{"compound": "Ru(0001) surface covered by a quarter monolayer of oxygen on hcp sites in a (2×2) pattern", "system": "reaction SiMe3(NMe2) → C5H14NSi* + H* (by C-H scission, on the surface's metal atoms; SiMe3(NMe2) = (dimethylamino)trimethylsilane), 1.01 nm² cell", "method": "r²SCAN+rVV10", "remark": "not checked against measurements", "energy change of reaction from isolated reactants to adsorbed products [eV]": -0.85}